Simulation summary

crystal & space group & system & theory & largest shift of a host atom [Å] \\
\hline
fergusonite YNbO4 & C2/c & neutral O vacancy (3-fold site), 24-atom cell & r²SCAN & 0.222 \\
half-Heusler YPdSb & F$\bar{4}$3m, #216 & Pd$_\text{i}^{0}$ defect, supercell of 24 atoms & PBE & 0.067 \\
Ge3SSeTe & #8 & neutral oxygen at an interstitial site (O_i), 24-atom cell & PBEsol & 0.608 \\
Hf2ZrCN2 & P-3m1 & neutral O interstitial, 24-atom cell & r²SCAN & 0.253 \\
Cs$_{5}$RbCl$_{6}$ & P$\bar{3}$m1, #164 & H$_\text{i}^{0}$ defect, supercell of 36 atoms & PBEsol & 0.053 \\
anticotunnite Cs$_{2}$Se & - & H$_\text{i}^{0}$ defect, supercell of 24 atoms & PBEsol & 0.104 \\
TiNbB$_{2}$ & Amm2, #38 & B$_\text{i}^{0}$ defect, supercell of 28 atoms & r²SCAN & 0.446 \\
CdAl$_{2}$Se$_{4}$ & Fd$\bar{3}$m, #227 & Al$_\text{i}^{0}$ defect, supercell of 28 atoms & PBEsol & 1.869 \\
V$_{2}$O$_{5}$ & Pnma, #62 & Vac$_\text{O}^{0}$ defect (site 1 of 4), supercell of 28 atoms & PBE & 1.335 \\
Cs$_{2}$PbO$_{3}$ & Cmcm, #63 & Cs$_\text{i}^{0}$ defect, supercell of 36 atoms & PBEsol & 1.138 \\
Ag$_{2}$VAlO$_{4}$ & P$\bar{3}$m1, #164 & O$_\text{i}^{0}$ defect, supercell of 32 atoms & PBE & 0.320 \\
AuSn$_{4}$ & C2/c, #15 & Sn$_\text{i}^{0}$ defect, supercell of 30 atoms & r²SCAN & 2.084 \\
CoZnTe$_{2}$ & P$\bar{4}$m2, #115 & Co$_\text{i}^{0}$ defect, (001)-oriented, in-plane biaxial strain of +3%, supercell size 32 atoms & PBEsol & 0.085 \\
Sc$_{2}$TiSiO$_{7}$ & Cm, #8 & O$_\text{i}^{0}$ defect, supercell of 33 atoms & PBE & 0.887 \\
α-Si3N4 & P31c & neutral O interstitial, 28-atom cell & PBE & 0.196 \\
Ag4Bi4Se7S & R3m & neutral Ag interstitial, 32-atom cell & PBEsol & 2.225 \\
TaNbC & P3m1 & neutral Ta interstitial, 27-atom cell & PBEsol & 2.271 \\
α-Ti & - & O$_\text{i}^{0}$ defect, supercell of 36 atoms & PBE & 0.041 \\
SiSn & P3m1 & neutral Si interstitial, 24-atom cell & PBEsol & 1.490 \\
Y$_{3}$Au$_{4}$ & R$\bar{3}$, #148 & N$_\text{i}^{0}$ defect, supercell of 28 atoms & r²SCAN & 0.303 \\
InGaAs$_{2}$ & Pm, #6 & Ga$_\text{i}^{0}$ defect, supercell of 32 atoms & PBEsol & 0.184 \\
HfZr$_{2}$TiO$_{8}$ & I$\bar{4}$2m, #121 & Ti$_\text{i}^{0}$ defect, supercell of 24 atoms & PBE & 0.226 \\
Sn$_{2}$S$_{3}$Se & Imm2, #44 & Li$_\text{i}^{0}$ defect, supercell of 24 atoms & PBEsol & 0.079 \\
Bi$_{2}$O$_{2}$Se & I4/mmm, #139 & H$_\text{i}^{0}$ defect, supercell of 25 atoms & r²SCAN & 0.444 \\
GaAlNAs & P3m1 & neutral Al vacancy, 36-atom cell & PBE & 0.535 \\
AuSn$_{2}$Sb$_{2}$ & P$\bar{1}$, #2 & Au$_\text{Sb}^{0}$ defect, supercell of 30 atoms & PBEsol & 0.291 \\
Al$_{4}$GeO$_{8}$ & C2/m, #12 & H$_\text{i}^{0}$ defect, supercell of 26 atoms & PBEsol & 0.282 \\
InGa$_{3}$Se$_{3}$S & P3m1, #156 & H$_\text{i}^{0}$ defect, supercell of 32 atoms & PBE+D3(BJ) & 0.510 \\
Al$_{5}$Sb$_{4}$Bi & I$\bar{4}$m2, #119 & Bi$_\text{i}^{0}$ defect, supercell of 50 atoms & PBE & 2.119 \\
MoIr$_{3}$ & Pm$\bar{3}$m, #221 & H$_\text{i}^{0}$ defect, supercell of 32 atoms & PBEsol & 0.076 \\
Hf3ZrO8 & I-42m & neutral Zr interstitial, 24-atom cell & PBEsol & 0.221 \\
NaGa$_{4}$ & I4/mmm, #139 & B$_\text{i}^{0}$ defect, supercell of 25 atoms & PBEsol & 0.552 \\